Calculated properties

1. In2AlGa2Sb5 (R3m): GGA-PBEsol formation energy -0.1 eV/atom
2. Pd2Na (Fd-3m): PET-MAD-S 1.6 (machine-learned potential) formation energy -0.2 eV/atom
3. W2Ta2S7Se (P3m1): HSE (remark: doubtful: it includes the strain energy of another functional's geometry) formation energy -0.8 eV/atom
4. NiCuHf2 (Amm2): HSE (remark: doubtful: it includes the strain energy of another functional's geometry) formation energy -0.2 eV/atom
5. GaInBP3 (Cm): r2SCAN+rVV10 (remark: doubtful: it includes the strain energy of another functional's geometry) formation energy -0.3 eV/atom
6. Pb3GeSe4 (R-3m): PET-MAD-S 1.6 (machine-learned potential) formation energy -0.5 eV/atom
7. Cd2Mg2CsAs3 (Pmmm): PBEsol+D3(BJ) formation energy -0.5 eV/atom
8. Y3Sb2Te (P-3m1): HSE formation energy -1.5 eV/atom
9. La2Ru2GeSi (P4mm): r²SCAN formation energy -0.8 eV/atom
10. MgHgZn3S3Te2 (Cm): r²SCAN formation energy -0.8 eV/atom
11. HgCu2SiSTeSe2 (Cm): PET-OMat-S (machine-learned potential) formation energy -0.3 eV/atom
12. ZrHfY (P3m1): SevenNet-l3i5 (machine-learned potential) formation energy 0.1 eV/atom
13. Ir2Mo (Cmcm): HSE (remark: doubtful: it includes the strain energy of another functional's geometry) formation energy -0.3 eV/atom
14. ZrSnS3Se (Cm): r2SCAN+D3(BJ)-ATM formation energy -1.1 eV/atom
15. InB3P2As2 (Cm): GGA-PBEsol formation energy 0.0 eV/atom
16. SnPt2Au (P4/mmm): PET-OMat-S (machine-learned potential) formation energy -0.2 eV/atom
17. GaAl2PdSr2 (P-6m2): GGA-PBEsol formation energy -0.5 eV/atom
18. ordered Cs0.5Rb0.5O (Imm2): WC (remark: doubtful: it includes the strain energy of another functional's geometry) formation energy -1.1 eV/atom
19. BiSc4Sb3Se4 (I4mm): vdW-DF-C09 (remark: doubtful: it includes the strain energy of another functional's geometry) formation energy -1.1 eV/atom
20. Al3Ti3Si2C4 (P-3m1): HSE formation energy -0.4 eV/atom
21. CuMnCa3O5 (Imm2): r2SCAN+rVV10 formation energy -2.5 eV/atom
22. ScIn3Se4Te2 (Cm): r²SCAN (remark: doubtful: it includes the strain energy of another functional's geometry) formation energy -0.9 eV/atom
23. CoNi8 (I4/mmm): r2SCAN+rVV10 formation energy 0.0 eV/atom
24. Hg4STe3 (C2/m): r²SCAN formation energy 0.0 eV/atom